Calculated properties

α-cristobalite SiO2(101) with a single-silanol density of 4.9 nm⁻², band of the O-H stretch of hydrogen-bonded OH bonded to Si (the lower in wavenumber of 2 such; one mode per cell) at the reacting site after the step O-MoCl4* + H2O → O-MoCl3(OH)* + HCl (earlier: MoCl5 binds at O-H and loses Cl as HCl), 1.6 nm² surface cell / GGA-PBEsol (remark: not checked against measurements; the product may have lower forms) / absolute IR intensity A per cell (E-field perpendicular to the surface): 120 km/mol